{"compound": "NbTa₂O₆", "space_group": "Immm", "method": "r2SCAN+D4", "ΔHf [eV per atom]": -2.91}
{"compound": "AuCs₆SbPo", "space_group": "P6̄", "method": "r2SCAN+rVV10", "ΔHf [eV per atom]": -0.68}
{"compound": "Li₂O (lithium oxide)", "space_group": "P2/m", "method": "r2SCANh", "ΔHf [eV per atom]": -1.86, "experimental value": "Li2O (Fm-3m): formation enthalpy = -596 kJ/mol, or -2.06 eV/atom (298 K)"}
{"compound": "NbNaSe₂", "space_group": "P6₃/mmc", "method": "r2SCAN+rVV10", "ΔHf [eV per atom]": -1.19}
{"compound": "Pd₄Mn₂MgSb", "space_group": "P4/mmm", "method": "r²SCAN", "ΔHf [eV per atom]": -0.53}
{"compound": "CrAgCsTe₂", "space_group": "Cccm", "method": "r2SCAN+rVV10", "ΔHf [eV per atom]": -0.61}
{"compound": "kesterite Cu2ZnGeS4", "space_group": "I-4", "method": "r2SCAN+rVV10", "ΔHf [eV per atom]": -0.57}
{"compound": "RbMoNS2", "space_group": "Cmcm", "method": "r2SCAN+rVV10", "ΔHf [eV per atom]": -0.79}
{"compound": "MoNaS₂", "space_group": "C2/c", "method": "r²SCAN", "ΔHf [eV per atom]": -1.01}
{"compound": "CoRbF₄", "space_group": "C2/c", "method": "r2SCAN+U", "ΔHf [eV per atom]": -2.52}
{"compound": "PbLu", "space_group": "Pm3̄m", "method": "r²SCAN", "ΔHf [eV per atom]": -0.34}
{"compound": "TiBeLi₂S₄", "space_group": "I4̄", "method": "r²SCAN", "ΔHf [eV per atom]": -1.40}
{"compound": "Ba₂CrO₅C", "space_group": "P4̄2₁m", "method": "r2SCAN+U+rVV10", "ΔHf [eV per atom]": -2.49}
{"compound": "LiNa₄F₅", "space_group": "Immm", "method": "r²SCAN", "ΔHf [eV per atom]": -2.96}
{"compound": "MoF₃ (molybdenum trifluoride)", "space_group": "Cmmm", "method": "r2SCAN+U", "ΔHf [eV per atom]": -2.73}
{"compound": "Tc₃Nb₃Na₂Te₆", "space_group": "P6̄", "method": "r2SCAN+rVV10", "ΔHf [eV per atom]": -0.59}
{"compound": "PaNpF9", "space_group": "P422", "method": "r²SCAN", "ΔHf [eV per atom]": -3.96}
{"compound": "Y3Mn2Se2", "space_group": "R-3m", "method": "LDA", "ΔHf [eV per atom]": -1.09}
{"compound": "CrRb₂GeCl₆", "space_group": "I4/mmm", "method": "r2SCAN+U+rVV10", "ΔHf [eV per atom]": -1.58}
{"compound": "ZnRbSb", "space_group": "P6₃/mmc", "method": "r²SCAN", "ΔHf [eV per atom]": -0.51}
{"compound": "Tl₂SeO₃ (thallium selenite)", "space_group": "Cm", "method": "r2SCAN+rVV10", "ΔHf [eV per atom]": -0.93}
{"compound": "SrCaNCl", "space_group": "Imma", "method": "r2SCAN+rVV10", "ΔHf [eV per atom]": -1.75}
{"compound": "Al₂Nb₃C", "space_group": "P4₁32", "method": "r2SCAN+rVV10", "ΔHf [eV per atom]": -0.56}
{"compound": "Ca(BH₄)₂ (calcium borohydride)", "space_group": "I4/m", "method": "r²SCAN", "ΔHf [eV per atom]": -0.32}